Simulation summary

| Crystal | Space group | System | Theory | Remark | Result |
|---|---|---|---|---|---|
| (010) CuGaSe3Zn surface | Cm | film 7.9 angstroms in thickness | MS1 | doubtful: it includes the strain energy of another functional's geometry | surface energy γ 0.32 J/m² |
| NaAg4Cl5 | I4/mmm | (100) surface, 7.7 Å film | HSE06 | - | theoretical band gap Eg 2.92 eV |
| CoMg2RhSb2 | C2/c | point defect Pb_Sb, site fraction 1/8 | HSE06 | - | N(E) within ~0.4 eV of EF 0.279 states/eV per atom; DOS spin polarization near EF 25.26 %; net spin magnetisation per cell 6.97 μ_B; maximum local spin moment 1.796 μ_B |
| (110) Fe2ScV surface | P4/mmm | film 6.2 angstroms in thickness | WC | doubtful | work function Φ 3.58 eV |
| BrH4P | P4/nmm | nanosheet, 2-layer stack | HISS | - | average electron effective mass 0.75 mₑ |
| SrMg2Bi2 | C2/m | (110) surface, 9.0 Å film | PBEsol+D3(BJ) | - | ionization potential (IP) 4.39 eV |
| (010) MgO3Zn2 surface | Pmn2_1 | film 9.6 angstroms in thickness | rigid-ion Morse (force field) | - | surface energy γ 1.31 J/m² |
| N4YZr4 | I4/m | - | PET-OMAD-S (machine-learned potential) | without LO-TO splitting | highest optical phonon frequency at Γ 520 cm-1 |
| BiInS | C2/m | nanosheet, 2-layer stack | rVV10 | - | average electron effective mass 0.14 mₑ |
| (101) Cu2Sc2Sn surface | P4/mbm | film 7.8 angstroms in thickness | PBEsol | - | surface energy γ 1.53 J/m² |
| Pb4CdS5 | Immm | neutral Pb-on-S antisite (site 1 of 3), 30-atom cell, from the pure elements | LDA | doubtful: it includes the strain energy of another functional's geometry | defect formation energy 3.06 eV |
| Be12Pd | I4/mmm | neutral H interstitial, 52-atom cell | HSE06 | - | N(E) within ~0.4 eV of EF 0.120 states/eV per atom |